Simulation summary

Crystal	Space group	Case	Theory	Remark	Result
Hf2ZrTiN4	C2/m	+3% biaxial strain in the (100) plane, other dimensions held	r²SCAN	-	density of states within about 0.2 eV of the Fermi energy 0.392 states/eV per atom; strain energy 36.99 meV per atom; direction-averaged in-plane stress σ_ip (positive for tension) 16.87 GPa
CS2	Cmce, #64	(010) in-plane biaxial strain of +4.5%, no out-of-plane cell relaxation	r²SCAN	-	calculated lowest direct band-gap energy E_dir 3.752 eV
Mg3La3NiPd2	P-62m	-1% biaxial strain in the (10-10) plane	HSE06	-	volume 23.5 A^3/atom
CaCd2S3	C2/m, #12	-	GGA-PBEsol	-	volume 20.6 A^3/atom
ScMnGe	P4/nmm, #129	-	PBEsol+DMFT	-	long-time d-shell moment in the paramagnet (maximum over sites) 3.241 μ_B; largest instantaneous d-shell magnetic moment 3.469 μ_B
Ta2W3C2N3	Amm2	-1.5% biaxial strain in the (010) plane	r²SCAN	-	unit cell dimension a 2.810 Å; lattice parameter b 2.950 Å; cell length c 24.96 Å; ρ_calc 15.72 g/cm³; average nearest-neighbor distance 2.176 Å; distance from nitrogen to the closest atom in its first coordination shell 2.161 Å
Si5GeC4	Imm2	-2% uniaxial strain along [100]	r²SCAN	-	density of states within about 0.2 eV of the Fermi energy 0.087 states/eV per atom; strain energy 3.874 meV per atom; uniaxial normal stress (compression negative) -4.660 GPa
TiTa2Se4	C2/m, #12	-	BEEF-vdW	-	calculated energy band gap 0.00 eV
ordered Mg0.4Cd0.4Zn0.2Se	Cm, #8	-	B1WC	-	calculated energy band gap 2.30 eV
GdPt3Ge	P4mm, #99	-	r²SCAN	-	density of states within about 0.2 eV of the Fermi energy 0.403 states/eV per atom; spin polarisation near the Fermi level -1.47 %; Hill-averaged shear modulus G_H 54.72 GPa; Young's modulus (Voigt–Reuss–Hill average) 144.2 GPa; elastic stiffness coefficient c11 212.8 GPa; elastic stiffness coefficient c12 99.47 GPa
CdAsP	C2	-	PET-OMat-S (machine-learned potential)	without LO-TO splitting	top zone-centre optical mode 426 cm^-1
CaCdSn	P6_3/mmc, #194	-	r²SCAN	without LO-TO splitting	top zone-centre optical mode 196 cm^-1
Ni3AuSn3	Cm	-	MACE-MPA-0 (machine-learned potential)	-	volume 17.6 A^3/atom
ordered HfTaS2.5Se1.5	P3m1, #156	-	rev-vdW-DF2	-	ΔE_f -1.27 eV/atom
MoCl6	P-31m	-	PET-OMat-S+D3(BJ) (machine-learned potential)	-	volume 25.1 A^3/atom
Pd2Cu5	C2/c, #15	-	r²SCAN	-	unit cell dimension a 11.66 Å; lattice parameter b 4.450 Å; cell length c 6.799 Å; ρ_calc 10.00 g/cm³; average nearest-neighbor distance 2.540 Å; conventional unit cell angle β 92.99 °